Computed values

## Si, complex formed by a substitutional As impurity and a substitutional B impurity (AsSi–BSi), q = 0, C3v
RPBE at r2SCAN's lattice results
B–Si separation averaged over 3 neighbours of the defect's boron atom (64-site supercell, single-k-point sampling): 2.094 Å